[r2SCAN+rVV10] VTlK2Te4 in No. 121: mean energy of the filled vanadium 3d states measured from the valence band edge = -1.55 eV, Te 5s electron count per atom (filled states) = 1.8, mean energy of the filled tellurium 5s states measured from the valence band edge = -10.16 eV, Te 5p electron count per atom (filled states) = 4.6, mean energy of the filled tellurium 5p states measured from the valence band edge = -1.61 eV
[r2SCAN+rVV10] AuCuTl2Cl6 in No. 139: mean energy of the filled gold 5d states measured from the valence band edge = -4.28 eV, Cl 3p electron count per atom (filled states) = 5.4, mean energy of the filled chlorine 3p states measured from the valence band edge = -3.24 eV
[r2SCAN+rVV10] PdPb2CsBr8 in No. 2: mean energy of the filled palladium 4d states measured from the valence band edge = -3.11 eV, Br 4p electron count per atom (filled states) = 5.4, mean energy of the filled bromine 4p states measured from the valence band edge = -2.03 eV
[r2SCAN+rVV10] Ag2BaSiTeSe3 in No. 1: mean energy of the filled tellurium 5s states measured from the valence band edge = -11.77 eV, Te 5p electron count per atom (filled states) = 4.7, mean energy of the filled tellurium 5p states measured from the valence band edge = -3.24 eV, Se 4p electron count per atom (filled states) = 4.8, mean energy of the filled selenium 4p states measured from the valence band edge = -3.66 eV
[r2SCAN+rVV10] MgSbS2Br in No. 12: mean energy of the filled bromine 4p states measured from the valence band edge = -1.97 eV
[r2SCAN+rVV10] CeAg2Rb3Cl9 in No. 164: mean energy of the filled cerium 4f states measured from the valence band edge = -1.89 eV, Cl 3p electron count per atom (filled states) = 5.5, mean energy of the filled chlorine 3p states measured from the valence band edge = -3.08 eV
[r2SCAN+rVV10] LuTeAt in Pmmn: mean energy of the filled tellurium 5p states measured from the valence band edge = -2.11 eV, At 6p electron count per atom (filled states) = 5.2, mean energy of the filled astatine 6p states measured from the valence band edge = -2.09 eV
[r2SCAN+U+rVV10] InMnLiI4 in No. 11: mean energy of the filled iodine 5p states measured from the valence band edge = -1.88 eV
[r2SCAN+rVV10] ordered CsSnI0.5Cl2.5 in No. 38: mean energy of the filled iodine 5p states measured from the valence band edge = -2.84 eV, Cl 3p electron count per atom (filled states) = 5.5, mean energy of the filled chlorine 3p states measured from the valence band edge = -3.92 eV
[r2SCAN+rVV10] EuCs2Cl5 in No. 62: mean energy of the filled chlorine 3p states measured from the valence band edge = -1.24 eV
[r2SCAN+rVV10] rhombohedral caesium germanium chloride in No. 160: mean energy of the filled chlorine 3p states measured from the valence band edge = -3.69 eV
[r2SCAN+rVV10] ThNiCsSe3 in No. 2: mean energy of the filled thorium 5f states measured from the valence band edge = -1.98 eV, Se 4p electron count per atom (filled states) = 4.7, mean energy of the filled selenium 4p states measured from the valence band edge = -2.93 eV
[r2SCAN+rVV10] GdH2Cl in No. 166: mean energy of the filled chlorine 3p states measured from the valence band edge = -3.94 eV
[r2SCAN+rVV10] Ba3GeSe5 in Pnma: mean energy of the filled selenium 4p states measured from the valence band edge = -1.87 eV
[r²SCAN] UCu4Ba2Se6 in No. 14: mean energy of the filled uranium 5f states measured from the valence band edge = -0.69 eV, Se 4p electron count per atom (filled states) = 4.9, mean energy of the filled selenium 4p states measured from the valence band edge = -3.24 eV
[r²SCAN] TlH2Cl3 in C2/c: mean energy of the filled chlorine 3p states measured from the valence band edge = -1.70 eV